DFT results

ZnInGeAs3 (Cm), Zn-on-In antisite defect (Zn(In)), in the growth regime where the defect forms most readily by r²SCAN+rVV10 with HSE06 band edges -> E_form (EF at midgap) 0.06 eV
Ag2HgSnTe2S2 (C2), Hg vacancy defect (v(Hg)) by r²SCAN+rVV10 with HSE06 band edges -> charge-state transition level (2-/0) referenced to the VBM 0.53 eV, charge-state transition level (2-/0) under the CBM 0.12 eV
Mg2BrCl3 (R-3m), Al dopant on a Mg site (Al(Mg)), reduced coordinates (0.5, 0, 0), position 9e by HSE06 hybrid DFT (remark: further charges may be stable) -> charge-state transition level (-/+) referenced to the VBM 4.84 eV, charge-state transition level (-/+) under the CBM 1.68 eV
argyrodite Cu8SiSe6 (Pmn2_1), Mg dopant on a Cu site (Mg(Cu)), 2a (0, 0.09, 0) by HSE06 hybrid DFT (remark: By its imaginary polar vibration the perfect crystal would distort at 0 K, and these numbers are for the undistorted form) -> charge-state transition level (0/+) referenced to the VBM 1.29 eV, charge-state transition level (0/+) under the CBM 0.00 eV
Y2CrO6 (C2/c), (20-1) surface plane, 2 O termination above O, from the bulk band edges by r2SCAN meta-GGA -> E_vac − E_VBM 7.13 eV
AgPdZr2F11 (C2/m), (100) surface, ending in F over F and 2 F by r2SCAN meta-GGA -> surface energy per unit area 0.33 J/m2
CaCoSi2O6 (C2/c), (110) surface, ending in O (out of SiO2) over SiO (out of SiO2) and O, from the bulk band edges by r²SCAN+U -> conduction band minimum below the vacuum level 3.52 eV
La2Ag2O2TeSe (P4mm), Pr dopant on a La site (Pr(La)), 1b lattice site, (x, y, z) = (0.5, 0.5, 0.6), growth limit where this defect forms most easily by r²SCAN with HSE06 band edges -> formation energy at the VBM for charge state 0 0.06 eV
Cu2CdSnSe3S (Cm), Li dopant on a Cd site (Li(Cd)) by HSE06 hybrid DFT -> charge-state transition level (-/0) referenced to the VBM 0.04 eV, charge-state transition level (-/0) under the CBM 0.70 eV
RbF·H2O (Pnma), (011) surface plane, H termination above O, H and Rb by r2SCAN meta-GGA -> surface energy per unit area 0.25 J/m2
FeNbTe2 (P2_1/c) by r²SCAN+rVV10 -> E_exfol 22.8 meV/Å², exfoliation energy per atom 74 meV/atom, density of states D(EF) of the free-standing layer 0.24 per eV per atom, single-layer band overlap 0.15 eV, monolayer WF 4.48 eV
YSc3O6 (Ia-3), (110) surface plane, ScO termination above O and Sc2O2, from the bulk band edges by r2SCAN meta-GGA -> E_vac − E_VBM 5.84 eV
Dy(IO3)3 (P21/c), interstitial O by r²SCAN with HSE06 band edges (remark: 4f levels left out) -> charge-state transition level (2-/-) referenced to the VBM 2.81 eV, charge-state transition level (2-/-) under the CBM 2.09 eV
boron nitride (P6_3/mmc), diffusion of interstitial Li, hexagonal, +1 charge state by r2SCAN meta-GGA -> Em in the (0 0 1) plane 0.48 eV
SrMgSbF (P4/nmm), Li dopant on a Mg site (Li(Mg)) by r²SCAN with HSE06 band edges -> charge-state transition level (-/0) referenced to the VBM 0.03 eV, charge-state transition level (-/0) under the CBM 1.65 eV
Hf2RhIrAs2 (Pm), As vacancy defect (v(As)), Wyckoff position 1b at (0.62, 0.5, 0.38) by DD-RSH-CAM -> charge-state transition level (0/+) referenced to the VBM 0.47 eV, charge-state transition level (0/+) under the CBM 0.01 eV
Ca2ZnO3 (Cmc2_1), F dopant on an O site (F(O)), 4a site, fractional coordinates 0, 0.37, 0.05, growth limit where the defect forms most readily by r²SCAN with HSE06 band edges -> formation energy at the VBM for charge state +1 -2.17 eV, formation energy at the VBM for charge state -1 5.17 eV
Ba2SrTeO6 (R-3) by r2SCAN meta-GGA -> energy above the ground-state hull 0.0 meV/atom, cohesive energy per atom 5.08 eV atom⁻¹, D_calc 6.12 g/cm3, heat of formation with spin-orbit effects included -2.555 eV atom⁻¹
La3CoAg2 (Cmmm), neutral Co vacancy defect (v(Co)), under cobalt-rich conditions by r2SCAN meta-GGA (remark: Another defect let the crystal relax to a form that is 34 meV per atom lower, so the crystal is unstable at 0 K, and these numbers are for the undistorted form) -> ΔEf -0.36 eV
In2.167Sc3.833WO12 (R-3), random solid solution by HSE06 hybrid DFT -> computed band gap including spin-orbit coupling 4.49 eV
Y2IrO6 (P21/c) by r2SCAN meta-GGA -> energy above the ground-state hull 38 meV/atom, cohesive energy per atom 6.07 eV atom⁻¹, D_calc 6.60 g/cm3, heat of formation with spin-orbit effects included -2.478 eV atom⁻¹
ErCuS2 (Pnma), F dopant on a S site (F(S)), 4c (0.3, 0.25, 0.26) by r²SCAN with HSE06 band edges -> PL FWHM (300 K, hole capture, initial charge -1) 0.46 eV
SrMgZnF6 (P-31c), H interstitial (H(i)), in the growth regime where the defect forms most readily by r²SCAN with HSE06 band edges -> formation energy at the VBM for charge state +1 -2.95 eV, formation energy at the VBM for charge state 0 3.23 eV, formation energy at the VBM for charge state -1 7.76 eV
Mn7ZnN2 (P4/mmm), (101) surface, ending in MnN (out of Mn2N) over MnZn, Mn2N and 2 Mn by r2SCAN meta-GGA -> work function 3.91 eV